Calculated properties

SrIrZn3 (space group C2/m) by r²SCAN => strontium 4d density of states at the Fermi energy per eV per strontium atom 0.67, iridium 5d density of states at the Fermi energy per eV per iridium atom 0.48, zinc 3d density of states at the Fermi energy per eV per zinc atom 0.013
Y-Mg-Ru compound YMg4Ru (space group Cmmm, orthorhombic) by r²SCAN => yttrium 4d density of states at the Fermi energy per eV per yttrium atom 0.50, ruthenium 4d density of states at the Fermi energy per eV per ruthenium atom 0.66